formula	space group	method	calculated VBM–CBM gap [eV]
monoclinic In5NP2Sb2	Cm	HSE06	0.00